First-principles data

| crystal | symmetry | method | result |
|---|---|---|---|
| spinel cobalt manganite | - | r²SCAN+U shifted to the HSE06 gap | refractive index at 589 nm (across c) 2.40; refractive index at 589 nm (along c) 2.08 |
| CrMnFe14 | Cmmm, no. 65 | r2SCAN | states at the Fermi level per eV per atom of its element (Cr 3d) 0.41; states at the Fermi level per eV per atom of its element (Mn 3d) 0.72; states at the Fermi level per eV per atom of its element (Fe 3d) 0.60 |
| Cs3La(AsO4)2 | P-3m1, no. 164 | r²SCAN shifted to the HSE06 gap | refractive index at long wavelengths 1.71; electronic permittivity 2.91; refractive index at 589 nm 1.73; birefringence at long wavelengths 0.004; birefringence at 589 nm 0.004; Abbe number 50 |
| UN | R-3m | r2SCAN | states at the Fermi level 0.60 per eV per atom |
| Zr6Co2Al | Immm | r2SCAN | states at the Fermi level per eV per atom of its element (Zr 4d) 0.95; states at the Fermi level per eV per atom of its element (Co 3d) 0.52; states at the Fermi level per eV per atom of its element (Al 3p) 0.21 |
| Sr6IrBi2 | P-62m, no. 189 | r²SCAN+rVV10 | bulk modulus 33 GPa |
| Tl2US3 | P2_1/m, no. 11 | r²SCAN+rVV10 | electrons per atom (filled shells, Tl 6s) 1.9; band centre from the valence band top (filled shells, Tl 6s) -4.76 eV; electrons per atom (filled shells, Tl 6p) 0.9; electrons per atom (filled shells, U 6d) 2.3; electrons per atom (filled shells, U 5f) 2.8; band centre from the valence band top (filled shells, U 5f) -0.93 eV |
| Ni4IrPd | P4/mmm, no. 123 | r2SCAN | unscreened plasma energy of free electrons 5.95 eV; least unscreened plasma energy over polarisations 4.91 eV; plasmonic quality −ε1/ε2 at 633 nm 0.93; sunlight absorbed by an opaque piece 25 %; daylight through a 10 nm film 21 %; width of hyperbolic range 0.00 eV |
| Ba5Hf2N6 | P-1, no. 2 | r2SCAN | formation energy -1.22 eV/atom |
| NiRh2Pt | P4/mmm, no. 123 | r2SCAN | unscreened plasma energy of free electrons 7.30 eV; least unscreened plasma energy over polarisations 7.18 eV; lowest plasmon 22.64 eV; plasmonic quality −ε1/ε2 at 633 nm 0.94; sunlight absorbed by an opaque piece 21 %; daylight through a 10 nm film 14 % |
| SrMgPt2Al2 | P-3m1, no. 164 | r2SCAN | mean Bader basin volume (Sr) 20.0 Å³; mean Bader basin volume (Mg) 5.5 Å³; mean Bader basin volume (Pt) 37.9 Å³; mean Bader basin volume (Al) 10.6 Å³ |
| Ti3Ge | Cmcm, no. 63 | r2SCAN | mean Bader charge (Ti) 0.63 e; mean Bader charge (Ge) -1.88 e |